Calculated properties

an extra O atom in amorphous Ta36Si14N50 (mean over cells, without zero-point energy) was studied in RPBE on rescaled r2SCAN geometries (remark: not checked against measurements; one hop may have a higher saddle; the chain of hops may not join up in DFT; a cell of the glass isn't fully settled; leaves out a cell with no converged saddle; for H in metallic glasses such barriers are mostly above the measured ones; a learned potential made the glass), where its energy barrier to permeation per permeating atom measured from gas-phase O$_{2}$ (S = 1) equals -1.08 eV.
An H atom (of a hydroxyl; nearest O at 0.979 and 2.11 Å; its O has Zn at 2.04 Å (which has 4 O), Zn at 2.08 Å (4 O), Ga at 2.17 Å (3 O)) at interstitial H (charge -1; as a hydroxyl; nearest metals Zn at 2.4 Å, Zn at 2.5 Å, Ga at 2.5 Å, Zn at 2.9 Å and Zn at 3.1 Å) in amorphous InGaZnO$_{4}$ cooled from the melt at 270 K/ps was studied in HSE06 on r2SCAN geometries (remark: such values missed their lab check, which had only other elements; a learned potential made the glass; metals trap two of the electrons, and in HSE06 such forms are almost never as stable as charge +1), where its nuclear quadrupole coupling constant C_Q of ²H equals 0.256 MHz and its η (EFG) equals 0.06.